DFT results

Crystal  Space group  Case  Theory  Remark  Result
tetragonal (P42/nmc) Hf0.5Zr0.5O2 with Y on 6.25% of the cation sites and compensating vacancies on 1.56% of the O sites  -  clamped to the polar phase's (001) plane at -2% biaxial strain, in its own lowest orientation, one quasi-random Hf15Zr15Y2O63 cell  r2SCAN  the same calculation in r2SCAN+rVV10 missed its lab check  mean static permittivity (at fixed strain) 40.3; static permittivity normal to the film (at fixed strain, with its fourfold axis in the film's plane) 51.2; lowest principal static permittivity (at fixed strain) 20.6; middle principal static permittivity (at fixed strain) 46.6; highest principal static permittivity (at fixed strain) 53.7
diamond cubic Si  Fd-3m  vacancy of Si next to a vacancy of Si, net spin 1 μB at charge -1 and 0 μB at charge -2  HISS  the spin is unsure; may be a broken-symmetry spin state; such values missed their lab check  vertical photoionization energy (electron release from charge -2) 0.43 eV; vertical emission energy if radiative (hole capture at charge -2) 0.98 eV; vertical photoionization energy (hole release from charge -1) 1.41 eV
the gas-phase reaction Sr(C5Me5)2 + HF → Sr(C5Me5)F + C5Me5H  -  -  ωB97M-V//PBE0-D3(BJ)  not checked against measurements; the saddle lies below the separated products; the reactants first form a complex; the barrier from the reactants' complex may be much higher  activation enthalpy at 298 K (one step, from separated reactants) -52.2 kJ/mol; Gibbs energy of activation at 298 K and 1 bar (one step, from separated reactants) -9 kJ/mol; Gibbs energy of activation at 500 K and 1 bar (one step, from separated reactants) 21 kJ/mol; Gibbs energy of activation at 700 K and 1 bar (one step, from separated reactants) 51 kJ/mol
gas-phase oxidative addition of NH3 to Rh(CH2CHCH2)(CO)2 to form RhH(CH2CHCH2)(NH2)(CO)2  -  -  ωB97M-V//ωB97X-D3(BJ)  this method missed its lab check on activation energies  activation enthalpy at 298 K (from separated reactants, singlet path) 171.2 kJ/mol
gas-phase dissociation Si(OH)3(OEt) → Si(OH)3 + OEt  -  -  PBE0-D3(BJ)//ωB97X-D3(BJ)  not checked against measurements; a structure keeps a stray imaginary mode  bond dissociation energy at 0 K 4.98 eV
gas-phase reaction Ru(cyclo[CHCHCHCHN])(EtCp) + Si(OH)(OSiH3)3 → Ru(EtCp)(OH) + Si(OSiH3)3(cyclo[NCHCHCHCH])  -  second reactant: a molecular model of a lone silanol; surface modeled: silica  transition-state theory with Eckart tunneling on ωB97M-V//ωB97X-D3(BJ)  not checked against measurements; in ωB97M-V at 300 °C it's limited by the products' separation, so only an upper bound  log10 of the reaction probability per collision (100 °C, high-pressure limit) -30.0; log10 of the reaction probability per collision (200 °C, high-pressure limit) -23.5; log10 of the reaction probability per collision (300 °C, high-pressure limit) -19.4; log10 of the reaction probability per collision (400 °C, high-pressure limit) -16.4
gas-phase dissociative electron attachment e⁻ + Ti(NEt2) → Ti + NEt2⁻  -  -  CCSD(T)//ωB97X-D3(BJ)  not checked against measurements; a ground state's spin is unsure  thermochemical threshold energy at 0 K 2.12 eV
amorphous In2O3  -  In atom (bonded to 5 O; 3.04 Å from the defect) at interstitial H (charge -1; as a hydroxyl; nearest metals In at 2.7 Å, In at 2.8 Å, In at 2.9 Å, In at 3.0 Å and In at 3.1 Å)  r2SCAN  such values missed their lab check, which had only other elements; a learned potential made the glass; it may ionize in a larger cell; metals trap two of the electrons, and in HSE06 such forms are almost never as stable as charge +1; the sign means little, as η is near 1  quadrupole coupling C_Q of ¹¹⁵In -140 MHz; field-gradient asymmetry η 0.90
Ge(100)-(2×1) slab fully Cl-capped at the dimers, one Cl per dimer atom  -  etch step (*Ge)2GeCl2 + Cl2(g) → (*Ge)GeCl3 + *GeCl (Cl2 breaking the Ge-Ge back bond; once the site has reacted with 1 Cl2), in-plane supercell area: 1.28 nm2  r2SCAN+rVV10  this method missed its lab check on barriers; a lower path may exist; includes the strain of a crowded layer  activation barrier (from the adsorbed state) 0.41 eV; transition-state energy (relative to the separated reactants) 0.19 eV; reverse barrier 2.44 eV; overall barrier (largest rise from any state to a later one) 0.41 eV
gas-phase dissociative electron attachment e⁻ + GaF3(py) → GaF2(py)⁻ (as loosely held pieces) + F  -  py: pyridine  ωB97M-V//ωB97X-D3(BJ)  not checked against measurements  thermochemical threshold energy at 0 K 3.32 eV
Ru(C6H6)(tmm) adsorbed on Ru(0001) precovered with 12.6 O per nm²  -  1.59 nm² cell, tmm: trimethylenemethane  rev-vdW-DF2  this method missed its lab check on clean surfaces; includes a transfer of charge that depends on the cell, and is probably overstated; it binds differently on the clean surface  change in adsorption energy from the clean surface (positive if weaker) 0.75 eV
cubic BN  -  oxygen–vacancy complex (O_N–v_B), lowest-energy configuration for each charge state  HSE06  not checked against measurements  change in formation energy at a hydrostatic volume change of -1.5% (charge 0) 20 meV; change in formation energy at a hydrostatic volume change of +1.5% (charge 0) -30 meV; change in formation energy at -2% biaxial strain in the (001) plane in the most favourable orientation (charge 0) -13 meV; change in formation energy at +2% biaxial strain in the (001) plane in the most favourable orientation (charge 0) -109 meV; change in formation energy at -1% strain under uniaxial stress along [110] in the most favourable orientation (charge 0) -25 meV; change in formation energy at +1% strain under uniaxial stress along [110] in the most favourable orientation (charge 0) -47 meV
a-TiO2 (4.1 OH/nm²)  -  reaction O-H* + Ti(NMe2)4 → O-Ti(NMe2)3* + HNMe2 (Ti(NMe2)4 = tetrakis(dimethylamido)titanium) at a full inhibitor layer of butanethiol (bound by BuSH + OH* → C4H9S* + H2O; 2.7 per nm²), less one molecule per cell,, 1.46 nm² periodic slab model  r2SCAN+rVV10  not checked against measurements; one patch of a glass that a learned potential made  transition-state energy (relative to the separated reactants) -1.12 eV; activation barrier (from the adsorbed state) 0.46 eV; reaction energy (from the separated reactants to the adsorbed products) -2.15 eV; reaction energy (from the separated reactants to the separated products) -1.55 eV
Si(CH3)3(OC(CH3)(CHC(CH3)(O)))* on Co(0001)  -  -  detailed balance with unit sticking on rev-vdW-DF2  this method missed its lab check on binding energies  log10 of the desorption rate constant in s⁻¹ (200 °C) 0.3; log10 of the desorption rate constant in s⁻¹ (300 °C) 3.9; log10 of the desorption rate constant in s⁻¹ (400 °C) 6.4
a regular C-C bond with added 2 F near the interface of SiO2 on the polar faces of 4H-SiC (model 4)  -  1.1 Å into the 4H-SiC from interface 1, the Si face, (0001), of 4H-SiC against SiO2  HSE06  one site in one model; the passivant doesn't stay bonded at the defect; not checked against measurements  binding energy (positive if bound) relative to 2 free F atoms (charge -2 before and after) 9.04 eV; binding energy (positive if bound) relative to 2 free F atoms (Fermi level at the CBM of 4H-SiC) 7.25 eV
SiMe3(NMe2) adsorbed on bare α-quartz SiO2(0001), closed by siloxane bridges  -  coverage 0.70 × 10¹⁴ cm⁻², molecular state  r2SCAN+rVV10  -  net Bader charge on the adsorbate 0.02 e; vacuum level shift on adsorption -0.10 eV
N_O defect in a-In-Ga-Zn-O with a cation ratio of In:Ga:Zn = 2:1:2  -  -  HISS  a learned potential made the glass; not checked against measurements, and a related check on crystals missed; a single hole may be bound too weakly  standard deviation over sites of the effective correlation energy U 0.68 eV
amorphous In-Zn oxide (In:Zn = 1:2)  -  O atom (bonded to 4 Zn; 3.45 Å from the defect) at interstitial H (charge -1; as H on metal; nearest metals Zn at 1.7 Å, Zn at 1.8 Å, In at 2.1 Å, Zn at 3.1 Å and Zn at 3.7 Å)  HSE06 on r2SCAN geometries  such values missed their lab check; a learned potential made the glass; usually not the lowest form at this charge  quadrupole coupling C_Q of ¹⁷O 2.69 MHz
pristine NiAl(110)  -  O atom (bonded to C, and to 2 Al of the surface) of intact adsorbed HCHO, surface coverage 1.08 nm⁻²  r2SCAN ΔSCF on r2SCAN+rVV10 geometries  not checked against measurements  core-level O 1s binding-energy shift (relative to O bonded to C in gaseous HCHO, after adding the adsorbate-free surface's work function) -3.43 eV; initial-state part of the O 1s shift (relative to O bonded to C in gaseous HCHO, after adding the adsorbate-free surface's work function) 0.89 eV; final-state (screening) part of the O 1s shift (relative to O bonded to C in gaseous HCHO, after adding the adsorbate-free surface's work function) -4.32 eV
amorphous InGaZnO_x (In/Ga/Zn molar ratio 1/2/1)  -  O atom (bonded to 1 In and 2 Ga; 3.49 Å from the defect) at interstitial H (charge +1; as a hydroxyl; nearest metals Zn at 2.4 Å, Zn at 2.5 Å, Zn at 2.7 Å, Ga at 3.1 Å and Ga at 3.1 Å)  HSE06 on r2SCAN geometries  such values missed their lab check; a learned potential made the glass; the sign means little, as η is near 1  quadrupole coupling C_Q of ¹⁷O 3.24 MHz
a-Al2O3 (7.2 OH/nm²)  -  O atom (bonded to W) of intact adsorbed WOCl4, surface coverage 0.90 nm⁻²  r2SCAN ΔSCF on r2SCAN+rVV10 geometries  its lab check passed, but had no case like this; one small patch, and a learned potential made the glass; the surface is metastable, as it has a lower form; a bond of the surface opens; less sure, as electrons probably drifted into a level that the hole pulls down  core-level O 1s binding energy (from the vacuum level of the adsorbate-free surface, calibrated to one measured line) 536.58 eV; core-level O 1s binding-energy shift (relative to the substrate's own line) 0.55 eV; final-state (screening) part of the O 1s shift (relative to the substrate's own line) -1.21 eV
a-InGaZnO4 (6.9 OH/nm²)  -  Si atom (in ClHSi; bonded to H and Cl, and to 2 O of the surface) of the adsorbed product of the step O-H* + O-SiHCl2* → (O)2SiHCl* + HCl (earlier: SiHCl3 binds at O-H and loses Cl as HCl), surface coverage 0.86 nm⁻²  r2SCAN ΔSCF on r2SCAN+rVV10 geometries  its lab check passed, but had no case like this; one small patch, and a learned potential made the glass; the surface is metastable, as it has a lower form; the product may have lower forms  core-level Si 2p3/2 binding energy (from the vacuum level of the adsorbate-free surface, calibrated to one measured line) 106.86 eV
HCl adsorbed on Mo(321) precovered with 9.0 Cl per nm²  -  1.11 nm² cell  rev-vdW-DF2  this method missed its lab check on clean surfaces  adsorption energy (negative if bound) -0.21 eV
amorphous InGaZnO_x (In/Ga/Zn molar ratio 1/3/6)  -  Zn atom (bonded to 5 O at 1.92 to 2.49 Å), pristine, quenched model 2  HSE06 on r2SCAN geometries  such values missed their lab check; a learned potential made the glass  quadrupole coupling C_Q of ⁶⁷Zn 20.7 MHz
gas-phase silylation ScCp2Cl + SiH4 → Sc(SiH3)Cp2 + HCl  -  -  ωB97X-D3(BJ)  -  activation entropy at 298 K and 1 bar (from separated reactants, singlet path) -145.9 J/(mol K); zero-point contribution to the activation enthalpy (from separated reactants, singlet path) -1.4 kJ/mol
reaction SiH* → H* + Si* on Si-terminated TiSi(210) (axes b < c < a)  -  -  harmonic transition-state theory on optB88-vdW//rev-vdW-DF2  the same calculation in rev-vdW-DF2 missed its lab check on barriers  log10 of the forward rate constant in s⁻¹ (200 °C) 9.9; log10 of the forward rate constant in s⁻¹ (300 °C) 10.5; log10 of the forward rate constant in s⁻¹ (400 °C) 10.9; log10 of the backward rate constant in s⁻¹ (300 °C, per site at unit coverages) 10.2
O interstitial in 2:3:1 (In:Ga:Zn) amorphous In-Ga-Zn oxide  -  peroxo site, q = 0 geometry: d(O–Ga) = 1.89 Å, d(O–In) = 2.37 Å, d(O′–Ga) = 1.94 Å, d(O′–In) = 2.20 Å  HISS  a learned potential made the glass; not checked against measurements, and a related check on crystals missed; a single hole may be bound too weakly; one site in one model  transition level below conduction band (0/-1) 0.75 eV; transition level below conduction band (-1/-2) 1.64 eV; transition level above valence band (0/-1) 2.70 eV; transition level above valence band (-1/-2) 1.80 eV
Sr3Ti2O7 in the Ruddlesden-Popper structure with 1 substitutional Pb on the Sr sublattice per 2-formula-unit cell  -  cell and ions fully relaxed at 0 GPa, P1  HSE06 on r2SCAN+rVV10 geometries  not checked against measurements  calculated band gap 2.55 eV
isolated Ru(ads) at step B (triangular microfacet) of Rh(111)  -  -  transition-state theory on PBEsol  the same calculation in r2SCAN+rVV10 missed its lab check on barriers; the adatom is metastable, as it's lower once it enters or rearranges the surface; functionals disagree on its spin; the prefactor is assumed, and may be tenfold off; only a scale, as the barrier is under 3 kT  rate per path of descending the step by exchange (100 °C) 1.7e+11 s⁻¹; rate per path of descending the step by exchange (250 °C) 3.7e+11 s⁻¹; rate per path of descending the step by exchange (400 °C) 5.8e+11 s⁻¹
wurtzite CoO(0001) with 5.7 bridging OH per nm² (a model of cobalt's native oxide) versus methylated amorphous SiO2 (a model of SiOCH), with 2.8 Si-CH3 and 1.4 OH per nm²  -  initial uptake of bis(ethylcyclopentadienyl)ruthenium after the inhibitor butanethiol (100 Pa; a full layer wherever it stays), partial pressure of the precursor: 10 Pa  transition-state theory on HSE06-D3(BJ)//r2SCAN+rVV10 (no better than guessing on published processes)  r2SCAN+rVV10 missed its lab check on sticking probabilities; first steps on ideal surfaces, not a film's selectivity; one patch of a glass that a learned potential made; the limits are for a further step that takes 1 s or no time; the slab may have a lower form; this approach missed its lab check on selectivity; uptake on SiOCH may be too high; uptake on oxidised Co may be too low  lower limit of log10 of the uptake rate on oxidised Co over that on SiOCH (150 °C) -60.5; upper limit of log10 of the uptake rate on oxidised Co over that on SiOCH (150 °C) -57.2
freestanding (011)-oriented Hf0.5Zr0.5O2 thin film 8 cation layers thick, cut from the ferroelectric orthorhombic Pca2_1 phase  -  1 O²⁻ per 75 Å² in excess on the positive surface with an equal deficit on the negative surface, 1×2 cell, Hf and Zr occupying alternate planes, polar along c  one-shot HSE06 on r2SCAN+rVV10 orbitals and geometries  this method missed its lab check; the k-mesh can miss a band edge  ionisation energy (from the bulk band edge, polarization's positive face) 7.12 eV; ionisation energy (from the bulk band edge, polarization's negative face) 7.29 eV
the aqueous cleavage of the Si-C bond of Si(OH)3-CH2SiH3 (a cluster model of SiC or SiCO) by water  -  1 further explicit water, in pure water, direct path with no adduct  DLPNO-CCSD(T)/CBS//B3LYP-D4 plus ωB97M-V/SMD solvation  this method missed its lab check  Gibbs energy barrier at 25 °C (largest rise from the reactants or any minimum reached first) 204.4 kJ/mol; log10 of the Eyring rate per bond in s⁻¹ (25 °C, in pure water) -23.0